We ran LDA on r²SCAN+rVV10 geometries on a freestanding HfO2 membrane with (010) faces and 6 cation layers, derived from the antipolar orthorhombic Pbca polymorph (indexed with a = 10.0 Å, b = 5.2 Å, c = 5.0 Å, coverage of 5 H2O per 50 Å² on each surface) (remark: not checked against measurements) and found that its energy relative to the bulk monoclinic (P21/c) phase and free H2O at 0 K is -160.4 meV per cation and its energy of the crystal that it was cut from relative to the bulk monoclinic (P21/c) phase is 28.9 meV per cation.

We ran r²SCAN on r²SCAN+rVV10 geometries on a free-standing (001) film of 8 cation layers cut from tetragonal (P42/nmc) ZrO2 (indexed on a 3.6 × 3.6 × 5.2 Å cell, with 2 H2O taken up on each face per 26 Å² cell) (remark: not checked against measurements; it may have no barrier to the lower form; only metastable) and found that its energy relative to the bulk monoclinic (P21/c) phase and free H2O at 0 K is 115.6 meV per cation.

When a freestanding (100)-oriented monoclinic Hf0.5Zr0.5O2 (P21/c) thin film with a thickness of 6 cation layers (cations ordered in alternating Hf and Zr planes, 3 H2O per surface, in-plane cell area 27 Å²) is calculated with PBEsol on r²SCAN+rVV10 geometries (remark: not checked against measurements), the energy relative to the bulk monoclinic (P21/c) phase and free H2O at 0 K is -143.3 meV per cation.